{"formula": "trigonal Cu2SrSe2", "sg": "P-3m1, no. 164", "xc": "RPA@r2SCAN", "remark": "doubtful: it includes the strain energy of another functional's geometry", "enthalpy of formation [eV/atom]": -1.04}